Calculated properties

ωB97M-V//r²SCAN+rVV10 gives the reaction C2H5S* + H2O → EtSH + OH* at a full inhibitor layer of ethanethiol (bound by EtSH + OH* → C2H5S* + H2O; 3.3 per nm²) on amorphous HfO2 surface bearing 6.7 OH groups per nm² (1.19 nm² cell) (remark: r2SCAN+rVV10 missed its lab check on layers' densities and losses; one patch of a glass that a learned potential made; the reference surface relaxed to a lower form) a ΔE_rxn (separated reactants → adsorbed products) of -0.69 eV, an overall reaction energy, separated reactants to separated products of 0.06 eV and a byproduct desorption energy, E_des of 0.75 eV.